With PET-OMat-S (machine-learned potential), we obtain for Fe4Co5Pt in Cmmm (-1% uniaxial strain along [001]) an energy relative to the unstrained cell of 0.421 meV/atom and a uniaxial stress, positive in tension of -1.109 GPa.